First-principles data

With LAK ΔSCF on r²SCAN geometries, we obtain for a Zn atom (neighbours O at 1.91, 2.06 and 2.18 Å; H at 1.66 Å; nearest metal Zn at 2.74 Å; 1.61 Å from the defect) at an O vacancy holding one H (charge +1; as H on metal; the missing O was bonded to 2 Ga and 2 Zn; nearest metals Zn at 1.6 Å, Zn at 2.2 Å, Ga at 2.3 Å, Ga at 2.6 Å and Ga at 3.5 Å) in a-InGaZnO4 cooled at a rate of 3 × 10¹² K/s (remark: not checked against measurements; a learned potential made the glass; without the cell's charged background, about 0.2 eV higher per unit of positive charge) a zinc 2p core-level binding energy minus its mean value in the film without defects of 0.60 eV.